gas-phase ion-pair formation e⁻ + Y(MeCp) → Y⁺ + MeCp⁻ + e⁻
functional: PBE0-D3(BJ)//ωB97X-D3(BJ)
remark: not checked against measurements; a ground state's spin is unsure
thermodynamic threshold energy at 0 K: 8.59 eV